{"compound": "a free-standing (110) film of 8 cation layers cut from monoclinic (P21/c) HfO2", "system": "with 2 × (O replaced by 2 F) on each face per 38 Å² cell", "method": "r²SCAN+rVV10", "remark": "not checked against measurements; the k-mesh can miss a band edge", "mean IE of the two faces [eV]": 9.88, "electron affinity averaged over both surfaces [eV]": 5.08, "calculated band gap Eg (counting any surface states) [eV]": 4.8}
{"compound": "isolated slab with 10 metal-atom layers built from bulk ferroelectric Pca21 ZrO2 in the (111) orientation", "system": "polarization along c, 1 F⁻ adsorbed on the positive surface and 1 O replaced by F on the negative surface per 46 Å² cell", "method": "one-shot HSE06 on r²SCAN+rVV10 orbitals and geometries", "remark": "not checked against measurements; the k-mesh can miss a band edge", "ionization potential of the positively poled surface [eV]": 7.92, "ionisation energy at the polarisation's negative face [eV]": 7.50, "electron affinity (EA) on the face with positive polarisation charge [eV]": 2.67, "electron affinity of the negative polar surface [eV]": 2.25, "calculated band gap Eg (counting any surface states) [eV]": 5.2}